## the reaction Ti(CH3CH(CH2)CH3)Cl3* → Ti(CH3C(CH2)CH3)Cl3* + H* on Al-terminated Al3Ti(110)
harmonic transition-state theory on r²SCAN+rVV10//rev-vdW-DF2 results
remark: the same calculation in rev-vdW-DF2 missed its lab check on barriers; may include the slab's own magnetism; further bonds break past the saddle
log10 of the forward rate constant in s⁻¹ (200 °C): 6.9
log10 of the forward rate constant in s⁻¹ (300 °C): 8.0
log10 of the forward rate constant in s⁻¹ (400 °C): 8.7
log10 of the backward rate constant in s⁻¹ (300 °C, per site at unit coverages): 11.3

## pristine Cu(111), reaction Ru(EtCp)(dmpd) → Ru(EtCp)* + dmpd* (Ru(EtCp)(dmpd) = (2,4-dimethylpentadienyl)(ethylcyclopentadienyl)ruthenium), 0.88 nm² cell
rev-vdW-DF2//r²SCAN+rVV10 results
remark: r2SCAN+rVV10 missed its lab check on barriers; a higher saddle may lie on the way; a structure isn't fully relaxed; crowded by its periodic images; the saddle covers only part of the step
activation barrier (from the adsorbed state): 1.53 eV
transition-state energy (relative to the separated reactants): 0.63 eV

## formation of a rearranged SiH3CH2SiH2⁺ ion via e⁻ + CH2(SiH3)2 → SiH3CH2SiH2⁺ + H + 2e⁻ in the gas phase, parent molecule: 1,3-disilapropane
PBE0-D3(BJ)//ωB97X-D3(BJ) results
remark: not checked against measurements
thermochemical threshold energy at 0 K: 10.33 eV

## amorphous InGaZnO4 of low density (5.24 g/cm³), O atom (bonded to 2 In and 2 Zn; 3.88 Å from the defect) at interstitial H (charge -1; as a hydroxyl; nearest metals Zn at 2.7 Å, In at 2.7 Å, Ga at 3.0 Å, Ga at 3.1 Å and In at 3.2 Å)
LAK on r²SCAN geometries results
remark: such values missed their lab check; a learned potential made the glass; metals trap two of the electrons, and in HSE06 such forms are almost never as stable as charge +1; includes a lasting rearrangement of the glass
quadrupole coupling C_Q of ¹⁷O: -3.06 MHz

## NF3 adsorbate on a clean bixbyite Y2O3(111) slab, coverage 0.52 per nm², intact
r²SCAN+rVV10 results
remark: at best metastable, as a reacted form is lower in r2SCAN+rVV10
deformation energy of the surface: 0.01 eV
deformation energy of the adsorbate: 0.03 eV
interaction energy of the deformed adsorbate and surface: -0.55 eV
nonlocal dispersion term of the adsorption energy: -0.20 eV
zero-point energy change on adsorption: 0.02 eV
highest harmonic wavenumber of the adsorbate: 1065 cm-1

## I transfer from adsorbed SiIN(C(CH3)(NCH(CH3)2))(CH(CH3)2) to the Ni/Si-terminated NiSi(111) surface (forming SiN(C(CH3)(NCH(CH3)2))(CH(CH3)2)* and I*)
harmonic transition-state theory on r²SCAN+rVV10//rev-vdW-DF2 results
remark: the same calculation in rev-vdW-DF2 missed its lab check on barriers; the surface itself rearranges; the saddle has no imaginary mode on a rigid slab
log10 of the forward rate constant in s⁻¹ (200 °C): 10.8
log10 of the forward rate constant in s⁻¹ (300 °C): 11.3
log10 of the forward rate constant in s⁻¹ (400 °C): 11.6

## gaseous SiFClBrI⁻, doublet, anion of: bromochlorofluoroiodosilane
ωB97X-D3(BJ) results
Hirshfeld spin population on the F atom: 0.02
Hirshfeld spin population on the Cl atom: 0.06
Hirshfeld spin population on the Br atom: 0.20
Hirshfeld spin population on the I atom: 0.30

## amorphous HfO2 with 6.7 OH per 100 Å² of surface, (cyclopentadienyl)tris(dimethylamido)hafnium adsorbed on a full inhibitor layer of 2,2,6,6-tetramethyl-3,5-heptanedione (enol) (bound by Hthd + OH* → C11H19O2* + H2O; 1.7 per nm²), less one molecule per cell,, 1.19 nm² cell, gas at 10 Pa
transition-state theory on optB88-vdW//r²SCAN+rVV10 results
remark: not checked against measurements; one patch of a glass that a learned potential made; with estimated vibrations
log10 of the equilibrium fractional coverage by the intact molecule, ignoring reactions (250 °C): -2.2

## N on O's site in amorphous In-Zn oxide (In:Zn = 1:2), at an O site originally bonded to Zn at 2.00 Å, In at 2.08 Å, Zn at 2.09 Å, In at 2.09 Å
HISS results
remark: a learned potential made the glass; not checked against measurements, and a related check on crystals missed; a single hole may be bound too weakly; one site in one model; may include the glass's own relaxation; includes a lasting rearrangement of the glass
effective correlation energy U: -0.35 eV

## decomposition of surface-bound CH3NCH to surface-bound CH3NC and hydrogen adatom on Rh(111)
r²SCAN+rVV10//rev-vdW-DF2 results
remark: the same calculation in rev-vdW-DF2 missed its lab check; the slab's lower magnetic state isn't used
activation barrier from the adsorbed reactant: 0.75 eV

## the gas-phase silylation Ru(C2H5)Cp(CO)2 + SiH4 → Ru(SiH3)Cp(CO)2 + C2H6
ωB97M-V//ωB97X-D3(BJ) results
Eckart tunneling factor at the highest transition state (100 °C): 1
Eckart tunneling factor at the highest transition state (200 °C): 1
Eckart tunneling factor at the highest transition state (300 °C): 1
Eckart tunneling factor at the highest transition state (400 °C): 1

## Re3N (space group #187)
DFT (r2SCAN) results
remark: not checked against measurements
ballistic conductance per area (across the (0001) plane): 0.985 ×10¹⁵ S/m²
ballistic conductance per area (across the (10-10) plane): 0.729 ×10¹⁵ S/m²
ballistic conductance per area (across the (11-20) plane): 0.740 ×10¹⁵ S/m²
ballistic conductance per area (across the (10-11) plane): 0.818 ×10¹⁵ S/m²
ballistic conductance per area (mean over all planes): 0.883 ×10¹⁵ S/m²

## amorphous In-Ga-Zn oxide (In:Ga:Zn = 1:2:1), Ga atom (bonded to 4 O at 1.83 to 1.85 Å), defect-free, quenched sample 1
HSE06 on r²SCAN geometries results
remark: such values missed their lab check; a learned potential made the glass
quadrupole coupling C_Q of ⁷¹Ga: 11.4 MHz

## a-InGaZnO (In:Ga:Zn = 4:1:1) with one O atom replaced by N, at an O site originally bonded to Ga at 1.85 Å, Ga at 1.87 Å, In at 2.13 Å
hybrid DFT (HSE06) results
remark: a learned potential made the glass; not checked against measurements, and a related check on crystals missed; one site in one model
reaction energy of filling the O vacancy (negative if favourable) (from ½N2, charge 0 when empty and -1 when filled, Fermi level at the conduction band minimum): 0.62 eV
reaction energy of filling the O vacancy (negative if favourable) (from ½N2, charge +2 when empty and -1 when filled, Fermi level at the conduction band minimum): 1.34 eV

## 4H-SiC, B_C-O_C pair, 4H polytype, charge -1, C1 symmetry, atom: the defect's B, with 4 Si as neighbours
DFT (r2SCAN) results
on-site force constant (stiffest axis, with all other atoms held): 25.3 eV/Å²
on-site force constant (middle axis, with all other atoms held): 24.1 eV/Å²
on-site force constant (softest axis, with all other atoms held): 20.2 eV/Å²

## substrate-free ZrO2 film 2 cation layers thick, cut parallel to the (111) plane of the cubic Fm-3m crystal, bare, held to its symmetry
r²SCAN+rVV10 results
remark: not checked against measurements; keeps its phase only while its symmetry is held
mean bond length of O bound to 3 cations (at the surface): 2.22 Å
mean Bader charge of O bound to 3 cations (at the surface): -1.35 e
mean bond length of O bound to 4 cations (at the surface): 2.18 Å
mean Bader charge of O bound to 4 cations (at the surface): -1.33 e

## amorphous oxide with a metal composition of In:Ga:Zn = 10:1:1, O atom (bonded to 3 In and 1 Zn; 3.13 Å from the defect) at an O vacancy holding one H (charge -1; as H on metal; the missing O was bonded to 3 In and 1 Zn; nearest metals In at 1.7 Å, In at 2.0 Å, In at 2.3 Å, In at 3.5 Å and In at 3.9 Å)
DFT (r2SCAN) results
remark: not checked against measurements; a learned potential made the glass; it may ionize in a larger cell; metals trap two of the electrons, and in HSE06 such forms are almost never as stable as charge +1; without the cell's charged background, about 0.2 eV higher per unit of positive charge; with the core hole its sign may differ
initial-state O 1s binding-energy shift (relative to its element's mean in the defect-free film): -0.25 eV
initial-state O 1s binding-energy shift (relative to the same atom without the defect): -0.01 eV

## the gas-phase reaction Ga(NEtMe)3 → Ga(NHMe)(NEtMe)2 + C2H4
r²SCAN-D4//PBE0-D3(BJ) results
remark: not checked against measurements
reaction enthalpy at 298 K: 83.0 kJ/mol

## a-SiO2 functionalized with OH at 4.1 groups/nm², C atom (in a molecule with no bond to the surface; bonded to H, 2 C and Ru; C-C 1.43 to 1.52 Å, C-Ru 2.18 Å; one of 4 alike) of intact adsorbed (benzene)(1,3-cyclohexadiene)ruthenium, coverage 0.69 per nm²
r²SCAN on r²SCAN+rVV10 geometries results
remark: one small patch, and a learned potential made the glass; the surface is metastable, as it has a lower form
Bader charge of C (ground state): -0.20 e
Bader charge of C (with the core hole, counting its charge): -1.16 e
adsorbate's gain of Bader electrons with the core hole (which overstates the charge transfer): 0.06
range of the initial-state C 1s shifts over the like atoms (highest less lowest): 0.35 eV

## Ge, Pt_Ge, net spin 0 μB at charge 0 and 1 μB at charge -1
HISS results
remark: the spin is unsure
mass-weighted displacement ΔQ between the charge states (0/-1): 5.57 amu^½ Å
largest displacement of an atom between the charge states (0/-1): 0.21 Å

## rearranged form of amorphous Al2O3 with OH, after replacing 5.4 OH per nm² by F, reaction OH(surface) + HF(g) → F(surface) + H2O(g), 1.11 nm² cell
RPBE//r²SCAN+rVV10 results
remark: not checked against measurements; a rebuilt layer, which a real surface needn't reach; one patch of a glass that a learned potential made
mean reaction energy (from zero up to this coverage): -0.40 eV
mean reaction energy (from 3.6 per nm² up to this coverage): -0.31 eV

## two-dimensional SnTe monolayer with the SnS-type lattice, at -2% strain along the zigzag axis with the other axis held, uniform polarization reversal at fixed lattice
DFT (r2SCAN) results
remark: not checked against measurements
switching barrier: 31.10 meV per 4-atom cell

## KCu2Se2 (space group #139)
DFT (r2SCAN) results
lattice constant a: 3.924 Å
lattice constant c: 13.902 Å

## H atom transfer from adsorbed CH3NH2 to the Si-terminated NbSi2(10-12) surface, leaving CH2NH2*
harmonic transition-state theory on optB88-vdW//rev-vdW-DF2 results
remark: the same calculation in rev-vdW-DF2 missed its lab check on barriers; the surface itself rearranges
log10 of the forward rate constant in s⁻¹ (200 °C): -1.2
log10 of the forward rate constant in s⁻¹ (300 °C): 1.1
log10 of the forward rate constant in s⁻¹ (400 °C): 2.8

## amorphous In-Ga-Zn oxide (In:Ga:Zn = 1:3:2), In atom (neighbours O at 2.12, 2.19, 2.26 and 2.39 Å; H at 2.16 Å; nearest metal Ga at 2.95 Å; 2.16 Å from the defect) with the most spin in its sphere at an O vacancy holding one H (charge 0; as H on metal; the missing O was bonded to 1 In, 1 Ga and 1 Zn; nearest metals Zn at 1.9 Å, In at 2.2 Å, Ga at 2.9 Å, Zn at 3.3 Å and Zn at 3.7 Å)
HSE06 on r²SCAN geometries results
remark: a learned potential made the glass; this form is never the stable one in HSE06
net s spin on the atom (in its PAW sphere): 0.105 electrons
net p spin on the atom (in its PAW sphere): 0.068 electrons
net d spin on the atom (in its PAW sphere): 0.009 electrons

## gas-phase reaction SiH3N(CH3)2 + Al(CH3)3 → SiH2(CH3)(N(CH3)2) + AlH(CH3)2
transition-state theory with Eckart tunneling on r²SCAN-D4//ωB97X-D3(BJ) results
remark: not checked against measurements
log10 of the rate constant in cm³ molecule⁻¹ s⁻¹ (100 °C, high-pressure limit): -22.0
log10 of the rate constant in cm³ molecule⁻¹ s⁻¹ (200 °C, high-pressure limit): -20.7
log10 of the rate constant in cm³ molecule⁻¹ s⁻¹ (300 °C, high-pressure limit): -19.8
log10 of the rate constant in cm³ molecule⁻¹ s⁻¹ (400 °C, high-pressure limit): -19.2

## amorphous oxide with a metal composition of In:Ga:Zn = 5:1:3, O atom (bonded to 2 In and 2 Zn; to 2 In and 3 Zn without the defect; 2.72 Å from the defect) at an O vacancy holding one H (charge -1; as H on metal; the missing O was bonded to 3 In and 1 Zn; nearest metals In at 1.9 Å, Zn at 2.3 Å, In at 2.3 Å, In at 2.5 Å and In at 3.7 Å)
HSE06 on r²SCAN geometries results
remark: such values missed their lab check; a learned potential made the glass; it may ionize in a larger cell; metals trap two of the electrons, and in HSE06 such forms are almost never as stable as charge +1
quadrupole coupling C_Q of ¹⁷O: 1.66 MHz

## amorphous oxide with a metal composition of In:Ga:Zn = 2:2:1, O atom (of a hydroxyl; neighbours In at 2.14 Å (which has 6 O), In at 2.15 Å (5 O); H at 0.963 Å; 0.96 Å from the defect) at interstitial H (charge -1; as a hydroxyl; nearest metals In at 2.6 Å, In at 2.6 Å, In at 2.8 Å, Zn at 3.1 Å and In at 3.2 Å)
LAK ΔSCF on r²SCAN geometries results
remark: a learned potential made the glass; metals trap two of the electrons, and in HSE06 such forms are almost never as stable as charge +1; includes a lasting rearrangement of the glass; without the cell's charged background, about 0.2 eV higher per unit of positive charge
core-level O 1s binding-energy shift (relative to its element's mean in the defect-free film): 0.86 eV

## amorphous In-Ga oxide (In:Ga = 1:1), O atom (bonded to 3 In; to 3 In and 1 Ga without the defect; 2.59 Å from the defect) at interstitial H (charge -1; as a hydroxyl; nearest metals Ga at 2.4 Å, Ga at 2.5 Å, In at 2.7 Å, In at 2.7 Å and Ga at 2.7 Å)
LAK on r²SCAN geometries results
remark: such values missed their lab check; a learned potential made the glass; metals trap two of the electrons, and in HSE06 such forms are almost never as stable as charge +1; includes a lasting rearrangement of the glass
quadrupole coupling C_Q of ¹⁷O: 3.34 MHz

## Br/Si(001)-(2×1), Br-covered everywhere but the reaction site, reaction Si2H6(g) → Si2H5* + H* (dissociative adsorption) at the two atoms of one dimer (bare Si and bare Si), 2.36 nm² cell
transition-state theory on HSE06-D3(BJ)//r²SCAN+rVV10 with a ωB97M-V cluster correction results
remark: r2SCAN+rVV10 missed its lab check on barriers
log10 of the rate of crossing the barrier in s⁻¹ (from the gas at 1 Torr, per free site, 400 °C): 4.0
log10 of the rate of crossing the barrier in s⁻¹ (from the gas at 1 Torr, per free site, 600 °C): 3.5
log10 of the rate of crossing the barrier in s⁻¹ (from the gas at 1 Torr, per free site, 800 °C): 3.2
log10 of the rate of crossing the barrier in s⁻¹ (from the gas at 1 Torr, per free site, 1000 °C): 3.0
log10 of the rate constant of crossing the barrier in s⁻¹ (from the adsorbed state, 400 °C): 10.3
log10 of the rate constant of crossing the barrier in s⁻¹ (from the adsorbed state, 600 °C): 10.8

## pristine Ru(0001), reaction CoCp2 → C10H9Co* + H* (by C-H scission; CoCp2 = bis(cyclopentadienyl)cobalt), 1.01 nm² cell, gas at 10 Pa
transition-state theory on optB88-vdW//r²SCAN+rVV10 results
remark: r2SCAN+rVV10 missed its lab check on sticking probabilities
Arrhenius activation energy of the reaction from the adsorbed state (250 °C): 0.18 eV
log10 of the rate constant of the reaction from the adsorbed state in s⁻¹ (250 °C): 10.4
log10 of the reverse rate constant in s⁻¹ (250 °C): 5.6
log10 of the reaction probability per collision (250 °C): 0.0

## Al substituting for Si at the Σ5 (310)[001] symmetric tilt grain boundary in fluorite NiSi2, substituting for Si 1.2 Å from the boundary plane, one solute atom per 0.92 nm²
DFT (r2SCAN) results
remark: not checked against measurements
segregation energy from a substitutional site in bulk NiSi2 (negative if bound): 0.21 eV